DFT results

Crystal, Space group, Case, Functional, Surface formation energy [J/m²]
Co2NiB, Pnma, (121) surface, r2SCAN meta-GGA, 2.61